Computed values

Nb4CN4 [I4/m] by DFT (LDA) (remark: doubtful: it includes the strain energy of another functional's geometry) → E_f -1.2 eV per atom